{"formula": "gas-phase dissociative ionization e⁻ + WCl5(SMe2) → WCl5 + Me2S⁺ + 2 e⁻", "xc": "ωB97M-V//ωB97X-D3(BJ)", "remark": "not checked against measurements", "0 K thermochemical threshold energy [eV]": 9.53}
{"formula": "gas-phase ion-pair formation e⁻ + GaEt2 → GaEt⁺ + C2H5⁻ + e⁻", "xc": "PBE0-D3(BJ)//ωB97X-D3(BJ)", "remark": "not checked against measurements", "0 K thermochemical threshold energy [eV]": 8.92}
{"formula": "dissociative electron attachment to gas-phase B(NH2) giving B⁻ + NH2", "xc": "B2GP-PLYP-D3(BJ)//ωB97X-D3(BJ)", "remark": "not checked against measurements", "0 K thermochemical threshold energy [eV]": 5.28}
{"formula": "the gas-phase dissociative ionization e⁻ + InCl(OEt) → In(OEt) + Cl⁺ + 2 e⁻", "xc": "ωB97M-V//ωB97X-D3(BJ)", "remark": "not checked against measurements", "0 K thermochemical threshold energy [eV]": 15.03}